Formula & Symmetry & System & Theory & Result \\
\hline
zincblende Si$_{0.5}$Ge$_{0.5}$ & F$\bar{4}$3m & vacancy-O pair ($\mathrm{V_{Ge}}$–$\mathrm{O_{i}}$), an ordered alloy, charge 0, C2v symmetry & r2SCAN & mean distance from O to 2 Si neighbours (for the defect's O, 64-site cell, one k-point) 1.686 Å; net spin moment 0 μB \\
4H-SiC & - & O-Sc pair ($\mathrm{O_{C}}$–$\mathrm{Sc_{Si}}$), 4H polytype, charge -1, Cs symmetry & HSE06 at r2SCAN's lattice & mean distance from O to 2 Si neighbours (for the defect's O) 1.676 Å \\